Calculated properties

* MgHfPdZn in F-43m: r2SCAN unscreened intraband plasma energy 4.56 eV, lowest plasmon excitation energy 13.34 eV, plasmonic quality factor −ε_1/ε_2 at 633 nm 0.32, percentage of solar radiation absorbed by an opaque slab 42 %, visible transmittance T_vis at a film thickness of 10 nm 41 %, mean imaginary dielectric constant ε₂ due to interband transitions at wavelengths of 800 to 2500 nm 41
* Tl2VI4Br2 in C2/m: r²SCAN+U+rVV10 m_h* along b 0.74 m₀, m* of holes at 2° from the c-axis 1.8 m₀, hole effective mass at 2 degrees from the direction perpendicular to the bc plane 1.9 m₀
* TaCoNi14 in Amm2: r2SCAN E_f 0.00 eV per atom
* AgPuF5 in C2/c: r²SCAN+U Ag 4d electron count per atom (filled states) 9.9, centre of gravity of the occupied Ag 4d states with respect to the top of the valence band -0.60 eV, Pu 6d electron count per atom (filled states) 1.1, centre of gravity of the occupied Pu 6d states with respect to the top of the valence band -4.73 eV, Pu 5f electron count per atom (filled states) 4.7, centre of gravity of the occupied Pu 5f states with respect to the top of the valence band -1.91 eV
* Na2Mn2CrO6 in C2: r²SCAN+U shifted to the HSE06 gap n(0) 2.06, optical permittivity ε_opt 4.25, n at 589 nm 2.15, long-wavelength Δn 0.327, birefringence at a wavelength of 589 nm 0.389, reciprocal dispersive power 15
* MnCoIrGa in F-43m: r2SCAN density of states at the Fermi energy 0.29 per eV per atom
* BaAg4Se3 in Cmcm: r2SCAN shortest Ag–Se distance 2.60 angstrom, shortest Ba–Se distance 3.38 angstrom
* NbPd6Bi in P4/mmm: r2SCAN ρλ along the worst axis 15.4 ×10⁻¹⁶ Ω m²